Calculated properties

Crystal; System; Method; Remark; Result
a-InZnO (In:Zn = 1:5); "O atom (bonded to 2 In and 2 Zn; 3.02 Å from the defect) at an O vacancy holding two H (charge 0; as two H on metals; the missing O was bonded to 3 In; nearest metals In at 2.0 Å, In at 2.3 Å, In at 2.8 Å, Zn at 3.5 Å and Zn at 3.6 Å)"; r²SCAN; "not checked against measurements; a learned potential made the glass; with the core hole its sign may differ"; "initial-state ΔBE(O 1s) vs. the O mean in the defect-free film 0.09 eV; initial-state O 1s core-level binding energy shift relative to the same atom in the defect-free structure 0.06 eV"
Li adatom on freestanding h-BN monolayer with a B vacancy, biaxially stretched by 6%; adsorption minimum, periodically repeated 71-atom sheet; r²SCAN+rVV10; -; "E_HOMO − E_vac (atom side) -5.86 eV; E_LUMO − E_vac (atom side) -4.95 eV"